Computed values

Formula; Symmetry; Case; Theory; Result
Co3LiC; Pm-3m; FM spin arrangement; DFT-PBEsol; volume 9.9 Å³ per atom
Hf2SiRuN4; Pmmm; -; SCAN; net moment 0.18 μB per atom